- Hf4Ni2S (C2/m, #12): DFT-r2SCAN volume-normalised absorption cross-section of a small spherical particle in water over 400–700 nm 16 μm²/μm³, volume-normalised absorption cross-section of a small spherical particle in water over 700–1350 nm 4.9 μm²/μm³